Formula & Case & Functional & Remark & Result \\
\hline
RhCl(PF3)2* dissociation into RhCl(PF3)* and PF3* on Rh(211) with 7.9 preadsorbed CH3 per nm² & slab area 1.78 × 10⁻¹⁴ cm² per cell & harmonic transition-state theory on optB88-vdW//rev-vdW-DF2 & the same calculation in rev-vdW-DF2 missed its lab check on clean surfaces' barriers; the layer rearranges into a higher form than its reference, and a lower one may exist; the search may have missed a lower arrangement of the layer; only an estimate, as no saddle converged; may be too fast, as any rise to the separated fragments isn't counted & log10 γ (reaction probability per gas-phase collision with the surface, no blocking by the layer, 300 °C) -1.3 \\
Br loss from MoO2Br2* to give MoO2Br* and Br* on the Si-terminated (110) facet of Mo3Si already carrying 5.9 I adatoms per nm² & slab area 1.35 × 10⁻¹⁴ cm² per cell & harmonic transition-state theory on optB88-vdW//rev-vdW-DF2 & the same calculation in rev-vdW-DF2 missed its lab check on clean surfaces' barriers; the barrier may be far too high, as the path may not begin at the reactant's lowest pose; the layer rearranges into a higher form than its reference, and a lower one may exist; only an estimate, as no saddle converged; may be too fast, as any rise to the separated fragments isn't counted & log10 γ (reaction probability per gas-phase collision with the surface, no blocking by the layer, 300 °C) -4.6 \\
the reaction Ru(CO)4* → Ru(CO)3* + CO* on Al-terminated RuAl(100) precovered with 1.9 CH3CH(CH2)CH3 per nm² & 1.07 nm² cell & harmonic transition-state theory on r2SCAN+rVV10//rev-vdW-DF2 & the same calculation in rev-vdW-DF2 missed its lab check on clean surfaces' barriers; may be too fast, as any rise to the separated fragments isn't counted & log10 γ (reaction probability per gas-phase collision with the surface, no blocking by the layer, 300 °C) 0.0 \\
reaction Ti(N(CH3)2)3(Cp)* → Ti(CH3NCH2)(N(CH3)2)2(Cp)* + H* on Si/Ti-terminated C54-TiSi2(131) (axes a < b < c) & - & harmonic transition-state theory on rev-vdW-DF2 & this method missed its lab check on barriers; the barrier may be too low, as DFT didn't follow the whole path & base-10 logarithm of the reactive sticking coefficient at 300 °C 0.0 \\
(CH3)3CNH2* dissociation to (CH3)3CNH* + H* on Br/Mo(110) with 5.3 Br atoms/nm² & slab area 1.12 × 10⁻¹⁴ cm² per cell & harmonic transition-state theory on r2SCAN+rVV10//rev-vdW-DF2 & the same calculation in rev-vdW-DF2 missed its lab check on clean surfaces' barriers; the layer rearranges into a higher form than its reference, and a lower one may exist; any barrier to entering the layer is left out; may be too fast, as any rise to the separated fragments isn't counted & log10 γ (reaction probability per gas-phase collision with the surface, no blocking by the layer, 300 °C) -3.6 \\
the reaction Nb(CH3)3Cl2* → Nb(CH3)3Cl* + Cl* on Si-terminated NbSi2(10-12) precovered with 3.3 N(CH3)2 per nm² & 1.53 nm² cell & harmonic transition-state theory on optB88-vdW//rev-vdW-DF2 & the same calculation in rev-vdW-DF2 missed its lab check on clean surfaces' barriers; the surface itself rearranges; the search may have missed a lower arrangement of the layer; may be too fast, as any rise to the separated fragments isn't counted & log10 γ (reaction probability per gas-phase collision with the surface, no blocking by the layer, 300 °C) -2.7 \\
reaction Ni(EtCp)2* → Ni(EtCp)* + (EtCp)* on Ni/Si-terminated NiSi(111) precovered with 3.9 CH3 per nm² & slab area 1.54 × 10⁻¹⁴ cm² per cell & harmonic transition-state theory on RPBE//rev-vdW-DF2 & a lower path may have been missed; any barrier to entering the layer is left out; DFT didn't follow the whole path; may be too fast, as any rise to the separated fragments isn't counted & log10 γ (reaction probability per gas-phase collision with the surface, no blocking by the layer, 300 °C) -25.5 \\
formation of COOH* and H* from HCOOH* on the Ir(211) slab with EtCp preadsorbed at a surface density of 1.6 nm⁻² & slab area 1.82 × 10⁻¹⁴ cm² per cell & harmonic transition-state theory on RPBE//rev-vdW-DF2 & any barrier to entering the layer is left out & log10 γ (reaction probability per gas-phase collision with the surface, no blocking by the layer, 300 °C) -3.9 \\
reaction Ru(chd)(CO)3* → Ru(chd)(CO)2* + CO* on Ru(10-15) precovered with 5.9 CO per nm² & 1.69 nm² cell, chd: 1,3-cyclohexadiene & harmonic transition-state theory on optB88-vdW//rev-vdW-DF2 & the same calculation in rev-vdW-DF2 missed its lab check on clean surfaces' barriers; any barrier to entering the layer is left out; may be too fast, as any rise to the separated fragments isn't counted & log10 γ (reaction probability per gas-phase collision with the surface, no blocking by the layer, 300 °C) 0.0 \\
reaction SiH3CH3* → CH3* + SiH3* on Ni-terminated δ-Ni2Si(100) (axes b < a < c) precovered with 2.9 PF3 per nm² & slab area 1.05 × 10⁻¹⁴ cm² per cell & harmonic transition-state theory on rev-vdW-DF2 & this method missed its lab check on clean surfaces' barriers; the barrier may be too high, as the path starts above the reactants' lowest state; the layer rearranges into a higher form than its reference, and a lower one may exist & log10 γ (reaction probability per gas-phase collision with the surface, no blocking by the layer, 300 °C) -1.4 \\
the reaction Si3H8* → SiH3SiH2SiH2* + H* on Co/Si-terminated CoSi(100) precovered with 3.4 CH2CHCH2 per nm² & 1.17 nm² cell & harmonic transition-state theory on RPBE//rev-vdW-DF2 & the layer rearranges into a higher form than its reference, and a lower one may exist & log10 γ (reaction probability per gas-phase collision with the surface, no blocking by the layer, 300 °C) -11.7 \\
MoSi2(112) surface reaction MoOCl4* → MoOCl3* + Cl* (tetragonal structure, Si-terminated slab, 6.5 at./nm² of preadsorbed Cl) & slab area 1.24 × 10⁻¹⁴ cm² per cell & harmonic transition-state theory on optB88-vdW//rev-vdW-DF2 & the same calculation in rev-vdW-DF2 missed its lab check on clean surfaces' barriers; the saddle has no imaginary mode on a rigid slab; the surface itself rearranges; the layer rearranges into a higher form than its reference, and a lower one may exist; may include a further rebuilding of the surface; any barrier to entering the layer is left out; may be too fast, as any rise to the separated fragments isn't counted & log10 γ (reaction probability per gas-phase collision with the surface, no blocking by the layer, 300 °C) -2.7 \\